PBEsol ΔSCF on r²SCAN geometries run on monoclinic zirconia [P2₁/c], pair made of zirconium-site niobium and zirconium-site calcium, charge -1, atom: Ca with 7 O at 2.20 to 2.38 Å, part of the defect (remark: such values missed their lab check, which had only other elements) finished: Ca 2p core-level shift with respect to Ca_Zr in the -2 charge state = 0.28 eV
r²SCAN ΔSCF run on monoclinic HfO2 [P21/c], Ca on Hf's site next to Ti on Hf's site, charge -2, atom: Ca with 7 O at 2.20 to 2.42 Å, part of the defect (remark: such values missed their lab check, which had only other elements) finished: Ca 2p core-level shift with respect to Ca_Hf in the -2 charge state = 0.25 eV, initial-state contribution to the Ca 2p core-level shift relative to substitutional Ca on the Hf site in charge state -2 = 0.26 eV, final-state contribution to the Ca 2p core-level shift relative to Ca on the Hf site in charge state -2 = -0.01 eV